DFT results

With r2SCAN+rVV10, we obtain for a neutral Be atom on In's site in bare InAs(110) (A = 1.57 nm² per surface cell) a mean bond distance from Be in the top atomic layer to neighbouring host atoms of 2.24 Å, a d_mean of the Be–host bonds, Be in the 2nd atomic layer of 2.30 Å, an average Be–host bond length for Be in the third atomic layer of 2.32 Å, a mean host–Be bond length, layer 4 of 2.33 Å and an average bond length between a Be atom in the sixth atomic layer and its host neighbors of 2.33 Å.